{"formula": "a shorted capacitor of wurtzite Al0.75Sc0.25N (0001) between B-ended ZrB2(0001) electrodes", "case": "8 cation planes thick, ordered alloy with zigzag chains of the rarer cation, AlB2-type ZrB2 strained to fit the film, abrupt single-domain model", "xc": "r2SCAN+rVV10", "remark": "not checked against measurements", "out-of-plane electric field in the film (negative when opposite to the polarization) [MV/cm]": 6.7}
{"formula": "wurtzite Al0.67Sc0.33N(0001) film sandwiched between two Ta(110) electrodes under short-circuit boundary conditions", "case": "8 cation planes thick, ordered alloy with zigzag chains of the rarer cation, bcc Ta strained to fit the film, single domain", "xc": "LDA on r2SCAN+rVV10 geometries", "remark": "not checked against measurements; the electrode is strained by up to 5.2%; an interface reacted", "out-of-plane electric field in the film (negative when opposite to the polarization) [MV/cm]": 0.3}
{"formula": "Ir/o-Hf0.5Zr0.5O2/Ir stack in short circuit ((001)-oriented Pca2_1 film, (111)-oriented metal)", "case": "single-domain ordered-alloy film of 8 cation layers, abrupt interfaces, fcc-Ir coherently strained to the film, cubic fluorite as the polarization reference", "xc": "PBEsol on r2SCAN+rVV10 geometries", "remark": "not checked against measurements; the electrode is strained by up to 6.7%", "out-of-plane electric field in the film (negative when opposite to the polarization) [MV/cm]": 0.6}
{"formula": "a shorted capacitor of monoclinic (P21/c) Hf0.5Zr0.5O2 (001) between Si-ended CoSi2(001) electrodes", "case": "8 cation planes thick, ordered alloy, clamped to the polar phase's lattice, twofold axis a along the polar phase's long axis, fluorite-type CoSi2 strained to fit the film, abrupt single-domain model", "xc": "PBEsol on r2SCAN+rVV10 geometries", "remark": "not checked against measurements; the electrode is strained by up to 5.1%", "magnitude of the out-of-plane electric field in the film [MV/cm]": 0.0}
{"formula": "short-circuited NiSi2(111)/ZrO2(111)/NiSi2(111) capacitor with a ferroelectric Pca2_1 film and Si-terminated electrodes", "case": "single-domain film of 6 cation layers, abrupt interfaces, fluorite NiSi2 coherently strained to the film, cubic fluorite as the polarization reference", "xc": "r2SCAN+rVV10", "remark": "not checked against measurements; the electrode is strained by up to 5.6%", "out-of-plane electric field in the film (negative when opposite to the polarization) [MV/cm]": 2.7}
{"formula": "T-phase (P4mm) PbTiO3 (001) layer between two grounded Pt (001) contacts", "case": "17 cation planes thick, ending in TiO2, fcc Pt strained to fit the film, abrupt single-domain model, with Sn in place of all the outermost cations at its top interface, polarized away from the top interface", "xc": "LDA on r2SCAN+rVV10 geometries", "remark": "not checked against measurements", "out-of-plane electric field in the film (negative when opposite to the polarization) [MV/cm]": -0.9}
{"formula": "T-phase (P4mm) KNbO3 (001) layer between two grounded Rh (001) contacts", "case": "17 cation planes thick, ending in KO, fcc Rh strained to fit the film, abrupt single-domain model", "xc": "TASK on r2SCAN+rVV10 geometries", "remark": "not checked against measurements; a band edge is near the Fermi level in r2SCAN+rVV10, so carriers may spill into the film", "out-of-plane electric field in the film (negative when opposite to the polarization) [MV/cm]": -2.2}
{"formula": "a shorted capacitor of monoclinic (P21/c) Hf0.5Zr0.5O2 (001) between Ru(0001) electrodes", "case": "8 cation planes thick, ordered alloy, clamped to the polar phase's lattice, twofold axis a along the polar phase's long axis, hcp Ru strained to fit the film, abrupt single-domain model", "xc": "RPBE on r2SCAN+rVV10 geometries", "remark": "not checked against measurements; the electrode is strained by up to 5.9%", "magnitude of the out-of-plane electric field in the film [MV/cm]": 0.0}